Crystal & Space group & System & Theory & Remark & Harmonic average of the effective mass of holes over crystal directions [m₀] & measured \\
\hline
SrGaSiH & No. 156 & - & DFT-PBEsol & doubtful: the gap is so narrow that the bands may be inverted & 0.534 & - \\
zinc-blende GaP & F-43m & at 1 GPa & PW91 & - & 0.209 & GaP (sphalerite, F-43m) at ambient pressure: hole mass = 0.67 m_e \\
2H-SnS2 & P-3m1 & - & optB86b-vdW & - & 0.698 & - \\
InAlO$_{3}$ & No. 160 & - & DFT-r2SCAN & doubtful & 1.487 & - \\